Simulation summary

Calculations on Zn3Sr2 (Cmce) with sX-LDA yield a calculated band gap E_g of 0.00 eV.
Calculations on Nb6CoRh (Pm-3) with r2SCAN meta-GGA yield a bulk modulus K of 208 GPa.